rev-vdW-DF2 run on surface reaction IrCl(CO)₃(ads) → IrCl(CO)₂(ads) + CO(ads) on CH₃-covered Ir(111) (5.8 CH₃ per nm²), supercell area of 1.03 nm² (remark: this method missed its lab check on clean surfaces' barriers; an adsorbed state may be short-lived; the saddle has no imaginary mode on a rigid slab; the layer rearranges into a higher form than its reference, and a lower one may exist) finished: Ea from the adsorbed reactant = 0.33 eV
RPBE on r2SCAN geometries run on reconstructed OH-terminated amorphous InGaZnO₄ surface with 6.9 HF/nm² added, recoil ejection of GaF2 from the surface, outward momentum normal to the surface imparted to the entire GaF₂ moiety, attached via 2 Ga–O bonds with its Ga lying 1.08 Å beneath the topmost atom, 1.16 nm² simulation cell, 0 K (remark: not checked against measurements; a learned potential made the glass) finished: unrelaxed binding energy of GaF₂ (cost of removal as a neutral unit, all atoms fixed) = 5.52 eV
DFT (r2SCAN) run on Hf₀.₅Zr₀.₅O₂:(Ge,Ti) in the polar Pca2₁ phase, on 3.12% and 3.12% of cation sites respectively, zero stress, single Hf₁₅Zr₁₅GeTiO₆₄ SQS, lowest-energy unconstrained switching path found, 32 f.u. reversed (remark: not checked against measurements; may be too low; the saddle is unconfirmed) finished: ferroelectric switching barrier = 23.6 meV per formula unit
DFT (r2SCAN) run on 2H-tungsten diselenide, P–Ta defect pair (P_Se–Ta_W), 2H structure with measured lattice constants, Cs-symmetric defect in charge state 0 finished: mean P–W distance (defect P to 2 W neighbours) = 2.374 angstrom, total magnetic moment (spin contribution) = 0 μB
rev-vdW-DF2 run on SiI adsorbed on Si-terminated TaSi2(10-12) precovered with 7.9 Si per nm², 1.53 nm² cell (remark: the surface itself rearranges) finished: shortest adsorbate-surface Si-Si bond length = 2.29 angstrom, adsorbate Si–I bond length = 2.47 angstrom
DFT (r2SCAN) run on amorphous phase of In-Ga-Zn-O with 2:1:1 cation stoichiometry, O atom (bonded to 2 In and 1 Zn; 3.44 Å from the defect) at an O vacancy with one H 3.4 Å away (charge -1; as H on metal; the missing O was bonded to 3 In and 1 Zn; the metals nearest to the vacant site are Ga at 1.6 Å, In at 1.7 Å, In at 2.4 Å, Zn at 3.0 Å and In at 3.6 Å) (remark: not checked against measurements; a learned potential made the glass; metals trap two of the electrons, and in HSE06 such forms are almost never as stable as charge +1; without the cell's charged background, about 0.2 eV higher per unit of positive charge; with the core hole its sign may differ) finished: ΔEB(O 1s, initial state) with respect to the pristine-film O average = -0.12 eV, O 1s binding energy shift in the initial-state approximation, relative to the same atom without the defect = -0.08 eV
HSE06 on r2SCAN geometries run on amorphous In-Ga mixed oxide with a molar In-to-Ga ratio of 1:2, O atom (bonded to 1 In and 2 Ga; 3.61 Å from the defect) (the higher in coupling of 2 such) at an O vacancy with one H 2.7 Å away (charge -1; as H on metal; the missing O was bonded to 1 In and 2 Ga; the metals nearest to the vacant site are Ga at 0.8 Å, In at 2.3 Å, Ga at 2.8 Å, Ga at 3.2 Å and Ga at 3.5 Å) (remark: such values missed their lab check; a learned potential made the glass; metals trap two of the electrons, and in HSE06 such forms are almost never as stable as charge +1) finished: oxygen-17 quadrupolar coupling C_Q = 6.31 MHz
rev-vdW-DF2 run on decomposition of adsorbed HCOOH to adsorbed HCO and adsorbed OH on the Pt(111) surface (remark: not checked against measurements) finished: ΔEr (each adsorbed species calculated separately) = 0.68 eV
PBEsol ΔSCF on r2SCAN+rVV10 geometries run on hydroxylated wurtzite ZnO(0001) surface with 5.6 OH per nm² in bridge sites, surface Zn atom (bonded to 4 O, and to Cl of the adsorbate; 1.1 Å below the adsorbate-free surface's top heavy atom) beside intact adsorbed HfCl4, adsorbed at an areal density of 0.92/nm² (remark: its lab check passed, but had no case like this; the slab has an unscreened polarization field; the slab's own field lowers the top's lines by roughly 0.2 eV against the substrate's; its calibration, in a metal, may not carry over; a bond of the surface opens) finished: Zn 2p3/2 BE (vs. E_vac of the adsorbate-free surface, one-point calibration to experiment) = 1024.35 eV
rev-vdW-DF2 run on atomic B on the stepped (211) facet of Rh, B at its most stable site, 1.4 atoms/nm² (remark: this method missed its lab check on pure metals) finished: adsorption energy for BH₃(g) + * → B* + 3/2 H₂(g) (negative if exothermic) = -2.12 eV
LAK on r2SCAN geometries run on amorphous phase of In-Ga-Zn-O with 1:4:1 cation stoichiometry, O atom (bonded to 1 Ga and 3 Zn; 3.67 Å from the defect) at interstitial H (charge +1; as a hydroxyl; nearest metals Ga at 2.3 Å, Ga at 2.4 Å, Ga at 2.7 Å, Ga at 3.0 Å and Ga at 3.0 Å) (remark: such values missed their lab check; a learned potential made the glass; the sign means little, as η is near 1) finished: oxygen-17 quadrupolar coupling C_Q = 3.28 MHz
HSE06 ΔSCF on r2SCAN+rVV10 geometries run on α-quartz SiO₂(10-10) with 7.6 vicinal silanols per nm², surface O atom (bonded to Si, and to W of the adsorbate; 0.1 Å above the adsorbate-free surface's top heavy atom) beside the adsorbed product of the step O-H* + WF6 → O-WF5* + HF, adsorbed at an areal density of 0.76/nm² (remark: its lab check passed, but had no case like this; the product may have lower forms) finished: O 1s BE (vs. E_vac of the adsorbate-free surface, one-point calibration to experiment) = 538.64 eV, ΔBE(O 1s) vs. the substrate peak = 0.55 eV
HSE06-D3(BJ)//r2SCAN+rVV10 with a ωB97M-V cluster correction run on Si(110) with a monolayer of H (one on each outermost Si atom), etch step (*Si)(*SiH)2Si• + SF4(g) → (*Si)(*SiH)2SiF + SF3(g) (the dangling bond taking F from SF4), cell area 1.25 nm² (remark: not checked against measurements; its electronic state is in doubt) finished: reaction energy from separated reactants to adsorbed products = -1.91 eV
HSE06-D3(BJ)//r2SCAN+rVV10 run on hydroxylated bixbyite In2O3(111), with 3.4 bridging OH per nm², reaction O-H* + Ta(NMe2)5 → O-Ta(NMe2)4* + HNMe2 (first ligand exchange), 1.78 nm² cell (remark: not checked against measurements; charge probably enters the slab's conduction band, so it's sensitive to the k-mesh and method) finished: reaction energy from separated reactants to adsorbed products, before desorption = -2.26 eV, desorption energy of the gas-phase product = 0.58 eV
HSE06 on r2SCAN geometries run on amorphous phase of In-Ga-Zn-O with 1:2:1 cation stoichiometry, Ga atom (bonded to 5 O; 3.87 Å from the defect) at an O vacancy holding two H (charge 0; as two H on metals; the missing O was bonded to 2 Ga and 1 Zn; nearest metals Ga at 1.7 Å, Zn at 2.6 Å, Ga at 2.6 Å, Ga at 3.1 Å and Ga at 3.1 Å) (remark: such values missed their lab check; a learned potential made the glass; includes a lasting rearrangement of the glass) finished: ⁷¹Ga C_Q = 14.7 MHz
optB86b-vdW on r2SCAN geometries run on MoP (space group P-6m2), Rh migration by the vacancy mechanism, on Mo's site, paired with a vacancy of Mo, rich limits set by the pure elements or spontaneous vacancies, ignoring other compounds (remark: the same calculation in r2SCAN missed its lab check; diffusion in real samples may be far faster) finished: Mo-rich activation energy for diffusion via equilibrium vacancies = 5.81 eV, P-rich activation energy for diffusion via equilibrium vacancies = 4.44 eV
r2SCAN+rVV10 run on pristine m-ZrO₂(-111) surface, band of the Si-O stretch of O bonded to Si and two Zr (mixed with the skeletal bend at Si bonded to three C and O; one mode per cell) at the reacting site after the step SiMe3(NMe2) → SiMe3* + NMe2*, 1.3 nm² surface cell (remark: such values missed their lab check in r2SCAN+rVV10; the product may have lower forms) finished: wave number (harmonic) = 899 cm⁻¹, harmonic band position after H → D exchange = 882 cm⁻¹
harmonic transition-state theory on optB88-vdW//rev-vdW-DF2 run on cleavage of chlorine from surface-bound Al(CH₃)₃Cl, with Al(CH₃)₃ and Cl both staying adsorbed, on θ-CuAl₂(001) terminated by aluminum (remark: the same calculation in rev-vdW-DF2 missed its lab check on barriers) finished: log10(kf/s⁻¹) at 200 °C = 6.2, log10(kf/s⁻¹) at 300 °C = 7.1, log10(kf/s⁻¹) at 400 °C = 7.7, log10 of the reverse rate coefficient in s⁻¹ per surface site at 300 °C, for unit coverages of the reacting species = 5.6
r2SCAN+rVV10 run on (100) surface of β-ZrF₄, ligand transfer F* + SiBr4 → Br* + SiFBr3, which hands Br to a top Zr atom (originally bonded to 6 F), 1.54 nm² supercell finished: Br-Zr separation at the saddle point (bond formed in the reaction) = 2.79 angstrom, Si-F separation at the saddle point (bond formed in the reaction) = 1.83 angstrom, interatomic Si-Br distance in the activated complex (bond cleaved by the reaction) = 2.56 angstrom, interatomic F-Zr distance in the activated complex (bond cleaved by the reaction) = 2.12 angstrom, lower bound on the imaginary frequency of the transition state = 32 cm⁻¹
PBEsol on HSE06 geometries run on zinc-blende GaAs (space group F-43m), As on Ga's site next to a vacancy of Ga, charge 0, spin 1/2, about C1 symmetry, nucleus: As with 3 Ga at 2.42 to 2.45 Å, 3.66 Å from the atom with the most spin (remark: probably depends on the cell's size; rough, as it's sensitive to the k-mesh) finished: quadrupole coupling constant e²qQ/h of ⁷⁵As = -36.8 MHz
RPBE on rescaled r2SCAN geometries run on ruthenium monosilicide (space group Pm-3m), bromine trapped by the silicon vacancy (remark: not checked against measurements; the small cell strains the interstitial, raising its energy) finished: log10 of the vacancy-to-host-atom ratio at which half of the bromine is trapped at 100 °C = -74.8, log10 of the vacancy-to-host-atom ratio at which half of the bromine is trapped at 400 °C = -41.0, log10 of the vacancy-to-host-atom ratio at which half of the bromine is trapped at 800 °C = -25.3
rev-vdW-DF2 run on surface reaction NbCl₅_ad → NbCl₄_ad + Cl_ad on Si-terminated NbSi₂(10-12) in the presence of 16.9 coadsorbed Nb per nm², supercell area of 1.53 nm² (remark: this method missed its lab check on clean surfaces' barriers; the surface itself rearranges; counts from the reactant's rearranged layer; the top may be too high, as its layer is in a higher form than the reactant's; the layer is metastable; only an estimate, as no saddle converged) finished: TS energy vs. gas-phase reactant = -6.75 eV
r2SCAN+rVV10 run on adsorbate-free Ti(0001), reaction SiH4 → SiH3* + H* (dissociative adsorption), 1.19 nm² supercell (remark: this method missed its lab check on barriers; no saddle was found; r2SCAN+rVV10's magnetism here may be an artefact) finished: barrier height with respect to the start of the path = 0.00 eV
hybrid DFT (HSE06) run on C dangling bond (backed by three Si) with added SH near the interface of Al2O3 on 4H-SiC(0001), at a depth of 1.1 Å in 4H-SiC, measured from interface 2 between its C face (000-1) and Al₂O₃ (remark: one site in one model; the passivant doesn't stay bonded at the defect; the defect moves or rebonds away from this site; its depth differs with its charge) finished: net spin polarization N↑ − N↓ in charge state -2 = 0.00 μB